DFT results

r²SCAN+rVV10 predicts that RbZnAs (P4/nmm) (remark: doubtful: it includes the strain energy of another functional's geometry) has a formation energy per atom of -0.53 eV atom⁻¹.
AK13 predicts that In7P5As2 (R3m) has a hole effective mass (harmonic mean over directions) of 0.277 m_0.
PBEsol predicts that MgPtPd2 (P4/mmm) (-2% biaxial strain in the (001) plane) has a density of states N(E) averaged over approximately E_F ± 0.2 eV of 0.983 states/eV per atom, a mean Fermi speed of 3.847 10⁵ m/s and a half-trace of the in-plane stress tensor (compression negative) of -3.430 GPa.
LAK predicts that indium gallium aluminum antimonide (InGaAl2Sb4) (P-4m2) (under 2 GPa pressure) has a calculated band gap E_g of 0.93 eV.